Simulation summary

[DFT-PBEsol] Mg3La3Pt2Pd (space group P-62m), -1% biaxial strain in the (0001) plane: electronic DOS in a window of about ±0.2 eV centered on the Fermi energy = 0.721 states/eV per atom, E_strained − E_unstrained = 1.177 meV/atom, mean biaxial stress (tension positive) = -0.812 GPa
[LDA (VWN)] tetragonal VFeNi2 (space group No. 123), +1% biaxial strain in the (001) plane (remark: doubtful): electronic DOS in a window of about ±0.2 eV centered on the Fermi energy = 0.875 states/eV per atom, mean magnitude of the group velocity on the Fermi surface = 1.838 10⁵ m/s, electron spin polarization in an energy window around E_F = -78.51 %, highest spin magnetic moment among all atomic sites = 1.290 Bohr magnetons
[DFT-r2SCAN] ScNi (space group Pm-3m): electronic DOS in a window of about ±0.2 eV centered on the Fermi energy = 0.652 states/eV per atom, mean magnitude of the group velocity on the Fermi surface = 6.081 10⁵ m/s, G_VRH = 48.77 GPa, E_VRH = 128.4 GPa, C11 = 179.0 GPa, C12 = 85.87 GPa
[DFT (LDA)] MgVIr4Ga2 (space group P4/mmm): electronic DOS in a window of about ±0.2 eV centered on the Fermi energy = 0.816 states/eV per atom, electron spin polarization in an energy window around E_F = 67.59 %, highest spin magnetic moment among all atomic sites = 0.811 Bohr magnetons, MAE (positive for easy axis) = 0.278 meV/atom, magneto-crystalline anisotropy energy (MAE) per volume (positive values favour an easy axis) = 3.291 MJ/m³, orbital contribution to the magnetic moment of the most magnetic element = 0.009 Bohr magnetons
[mTASK] orthorhombic BaCu2O3 (space group No. 65): electronic DOS in a window of about ±0.2 eV centered on the Fermi energy = 0.270 states/eV per atom
[DFT (LDA)] orthorhombic IrAuCu4 (space group No. 47): electronic DOS in a window of about ±0.2 eV centered on the Fermi energy = 0.715 states/eV per atom
[AM05] MnNi7 (space group Im-3m), on the lattice of MnFe7: electronic DOS in a window of about ±0.2 eV centered on the Fermi energy = 1.546 states/eV per atom, electron spin polarization in an energy window around E_F = -49.69 %, highest spin magnetic moment among all atomic sites = 3.259 Bohr magnetons
[rev-vdW-DF2] CdO (space group Fm-3m), +2% biaxial strain in the (001) plane: electronic DOS in a window of about ±0.2 eV centered on the Fermi energy = 0.199 states/eV per atom, mean magnitude of the group velocity on the Fermi surface = 2.223 10⁵ m/s, E_strained − E_unstrained = 5.850 meV/atom, mean biaxial stress (tension positive) = 3.477 GPa
[TM] tetragonal AuIn2 (space group No. 140): electronic DOS in a window of about ±0.2 eV centered on the Fermi energy = 0.386 states/eV per atom
[DFT-PBEsol] tetragonal Co2Pd2Fe3 (space group No. 107): electronic DOS in a window of about ±0.2 eV centered on the Fermi energy = 0.664 states/eV per atom, electron spin polarization in an energy window around E_F = -51.97 %, highest spin magnetic moment among all atomic sites = 2.837 Bohr magnetons
[DFT-r2SCAN] TiNi7 (space group P-6m2) (remark: doubtful): electronic DOS in a window of about ±0.2 eV centered on the Fermi energy = 1.327 states/eV per atom, G_VRH = 74.48 GPa, E_VRH = 199.9 GPa, C11 = 321.8 GPa, C12 = 166.8 GPa, C13 = 144.0 GPa
[optB88-vdW] tetragonal WNi4Ag3 (space group No. 139), on the lattice of WPt4Ag3: electronic DOS in a window of about ±0.2 eV centered on the Fermi energy = 0.695 states/eV per atom
[WC] Cu2ZnPbS2Se2 (space group P1): electronic DOS in a window of about ±0.2 eV centered on the Fermi energy = 0.259 states/eV per atom
[DFT (LDA)] TaV2Si6 (space group C222), +3% biaxial strain in the (001) plane: electronic DOS in a window of about ±0.2 eV centered on the Fermi energy = 0.455 states/eV per atom
[DFT (LDA)] tetragonal CoPd2Zn (space group No. 99): electronic DOS in a window of about ±0.2 eV centered on the Fermi energy = 0.853 states/eV per atom, mean magnitude of the group velocity on the Fermi surface = 3.006 10⁵ m/s, electron spin polarization in an energy window around E_F = -57.34 %, highest spin magnetic moment among all atomic sites = 1.497 Bohr magnetons, MAE (positive for easy axis) = 0.093 meV/atom, magneto-crystalline anisotropy energy (MAE) per volume (positive values favour an easy axis) = 1.174 MJ/m³
[DFT-r2SCAN] orthorhombic In2AlAsSb2 (space group No. 22): electronic DOS in a window of about ±0.2 eV centered on the Fermi energy = 0.373 states/eV per atom
[PBEsol+SOC] orthorhombic HfTi2N (space group No. 65): electronic DOS in a window of about ±0.2 eV centered on the Fermi energy = 0.433 states/eV per atom
[DFT-r2SCAN] tetragonal Ti2Co4AlIr (space group No. 123): electronic DOS in a window of about ±0.2 eV centered on the Fermi energy = 0.560 states/eV per atom
[HISS] hexagonal YRu2Cd3 (space group No. 191), at 5 GPa: electronic DOS in a window of about ±0.2 eV centered on the Fermi energy = 0.690 states/eV per atom
[rVV10] rhombohedral SbBPAs (space group No. 160): electronic DOS in a window of about ±0.2 eV centered on the Fermi energy = 0.235 states/eV per atom, mean magnitude of the group velocity on the Fermi surface = 12.48 10⁵ m/s
[DFT-r2SCAN] tetragonal PtCo3Al4 (space group No. 123), -0.75% uniaxial strain along [110]: electronic DOS in a window of about ±0.2 eV centered on the Fermi energy = 0.279 states/eV per atom, E_strained − E_unstrained = 0.632 meV/atom, σ (uniaxial, tension positive) = -2.164 GPa
[SCAN+rVV10] tetragonal Ta6VRu (space group No. 139): electronic DOS in a window of about ±0.2 eV centered on the Fermi energy = 0.931 states/eV per atom
[DFT-r2SCAN] W4Ir2PtAg (space group Pmm2), +1% biaxial strain in the (001) plane: electronic DOS in a window of about ±0.2 eV centered on the Fermi energy = 0.500 states/eV per atom, E_strained − E_unstrained = 5.772 meV/atom, mean biaxial stress (tension positive) = 6.054 GPa
[MS0] tetragonal CaCo2Si2 (space group No. 139): electronic DOS in a window of about ±0.2 eV centered on the Fermi energy = 0.307 states/eV per atom
[BLYP] tetragonal Mo8Ni (space group No. 139), on the lattice of V8Ni: electronic DOS in a window of about ±0.2 eV centered on the Fermi energy = 0.964 states/eV per atom
[revTPSS] monoclinic ordered NiGe0.4Si0.6 (space group No. 10), at 4.5 GPa: electronic DOS in a window of about ±0.2 eV centered on the Fermi energy = 0.389 states/eV per atom
[BEEF-vdW] WC-type molybdenum monocarbide: electronic DOS in a window of about ±0.2 eV centered on the Fermi energy = 0.219 states/eV per atom, mean magnitude of the group velocity on the Fermi surface = 5.486 10⁵ m/s
[revTPSS] LuNiZn4 (space group F-43m): electronic DOS in a window of about ±0.2 eV centered on the Fermi energy = 0.604 states/eV per atom
[DFT-HSE06] tetragonal yttrium platinum borocarbide (space group No. 139), +1% uniaxial strain along [001]: electronic DOS in a window of about ±0.2 eV centered on the Fermi energy = 0.291 states/eV per atom, E_strained − E_unstrained = 1.480 meV/atom, σ (uniaxial, tension positive) = 3.489 GPa
[TM] rhombohedral Ag3Ru4 (space group No. 166), +1% biaxial strain in the (0001) plane: electronic DOS in a window of about ±0.2 eV centered on the Fermi energy = 0.992 states/eV per atom
[DFT-PBEsol] cubic TaV2 (space group No. 227), on the lattice of TaMo2: electronic DOS in a window of about ±0.2 eV centered on the Fermi energy = 1.920 states/eV per atom
[DFT-PBEsol] La2CoLiC (space group P4/mmm): electronic DOS in a window of about ±0.2 eV centered on the Fermi energy = 0.584 states/eV per atom, G_VRH = 39.74 GPa, E_VRH = 102.3 GPa, C11 = 161.4 GPa, C12 = 26.70 GPa, C13 = 25.10 GPa